DFT results

| compound | space group | theory | near-Fermi-level density of states (DOS, window half-width ≈ 0.4 eV) [states/eV per atom] |
|---|---|---|---|
| tetragonal Y₂Ni₃TlGe₄ | #115 | LDA | 0.390 |
| tetragonal ScV₄Al₈ | #139 | PBEsol | 0.711 |